Calculated properties

Compound & Space group & Method & Remark & E$_{mix}$ (ref. Co$_{6}$HfGe$_{4}$ and Pd$_{6}$HfGe$_{4}$, both P$\bar{6}$m2) [meV/atom] \\
\hline
CoPd$_{5}$HfGe$_{4}$ & No. 38 & HISS & doubtful: the cell and its end members may not have kept one structure & 31.33 \\
Co$_{3}$Pd$_{3}$HfGe$_{4}$ & No. 6 & AM05 & doubtful: it includes the strain energy of another functional's geometry & 43.48 \\
Co$_{5}$PdHfGe$_{4}$ & No. 38 & WC & doubtful: it includes the strain energy of another functional's geometry & 27.87 \\